{"formula": "HfTiZnGa", "sg": "#119", "case": "neutral antisite Zn on the Ti sublattice, pure-element reservoirs, 32-atom supercell", "xc": "r2SCAN+D3(BJ)+SOC", "formation energy [eV]": 0.65}
{"formula": "Cd4Hg2Se3Te3", "sg": "#156", "case": "neutral Te self-interstitial, pure-element reservoirs, 36-atom supercell", "xc": "GGA-PBEsol", "formation energy [eV]": 1.64}
{"formula": "NaSr2RuO6", "sg": "#14", "case": "neutral Ru vacancy, pure-element reservoirs, 40-atom supercell", "xc": "MS-PBEl", "remark": "doubtful: it includes the strain energy of another functional's geometry", "formation energy [eV]": 9.76}
{"formula": "SrSbAsO6", "sg": "#149", "case": "neutral Cu in an interstitial position, pure-element reservoirs, 27-atom supercell", "xc": "MACE-MPA-0 (machine-learned potential)", "formation energy [eV]": 1.81}
{"formula": "Pd5CuAs", "sg": "P4/mmm", "case": "neutral Pd vacancy (11-fold site), 28-atom cell, from the pure elements", "xc": "r2SCAN+SOC", "remark": "doubtful: it includes the strain energy of another functional's geometry", "formation energy [eV]": 1.12}
{"formula": "Ti4Al5", "sg": "I4/mmm", "case": "neutral Al vacancy (next to 6 Al and 6 Ti), 27-atom cell, Al-rich", "xc": "mBEEF", "remark": "doubtful: it includes the strain energy of another functional's geometry", "formation energy [eV]": 2.10}
{"formula": "Nb2In", "sg": "#139", "case": "neutral antisite In on the Nb sublattice, 27-site supercell, μ_Nb at the Nb-rich limit", "xc": "r²SCAN", "formation energy [eV]": 0.59}
{"formula": "RhAg8", "sg": "I4/mmm", "case": "neutral Ag vacancy (next to 11 Ag and 1 Rh), 27-atom cell, Rh-rich", "xc": "SG4", "remark": "doubtful: it includes the strain energy of another functional's geometry", "formation energy [eV]": 1.50}